Computed values

Within r²SCAN, rhombohedral Fe4 Ni1 O8 Zn1 (R3m) is found to have a calculated energy gap of 0.6 eV. Experiment gives Ni0.5Zn0.5Fe2O4 (alloy, Fd-3m) an optical gap of 1.98 eV (ceramic, direct, sintered at 900 C). Within LDA, tetragonal Ag1 Cl6 Cs2 Sc1 (P4/mmm) (ordered, space group P4/mmm, 33% unlike pairs) is found to have a calculated energy gap of 0.0 eV. Within PW91+SOC, Zn2SSe (P-4m2) (-2.4% biaxial strain in the (001) plane) is found to have a calculated energy gap of 1.5 eV. Within r²SCAN, rhombohedral Cu1 S2 Sb1 (R3m) is found to have a calculated energy gap of 0.0 eV. Experimentally, Cu1 S2 Sb1 (Pnma) has an optical gap of 1.5 eV (surface oxidised to antimony oxide, optical measurements).